Simulation summary

- initially clean monoclinic HfO2(-111) with 5.3 HF per nm² adsorbed, 1.31 nm² cell: HSE06//r2SCAN+rVV10 (remark: a rebuilt layer, which a real surface needn't reach) vacuum potential energy step change from the unmodified surface, relative to the deep-slab potential 0.03 eV
- F/Si(100), coverage 8.5 F nm⁻², adsorbed on the clean p(2×2) buckled-dimer reconstruction, 1.18 nm² cell: RPBE//r2SCAN+rVV10 (remark: a rebuilt layer, which a real surface needn't reach; r2SCAN+rVV10 missed its lab check on level shifts) vacuum potential energy step change from the unmodified surface, relative to the deep-slab potential 1.19 eV